[LAK on r²SCAN geometries] amorphous-phase InGaZnO₄, In atom (bonded to 6 O; 3.35 Å from the defect) at an O vacancy holding one H (charge -1; as H on metal; the missing O was bonded to 2 Ga and 1 Zn; nearest metals Ga at 1.9 Å, Zn at 2.5 Å, Ga at 2.9 Å, Ga at 3.1 Å and In at 3.6 Å) (remark: such values missed their lab check, which had only other elements; a learned potential made the glass; metals trap two of the electrons, and in HSE06 such forms are almost never as stable as charge +1; includes a lasting rearrangement of the glass): ¹¹⁵In NQCC (C_Q) = 209 MHz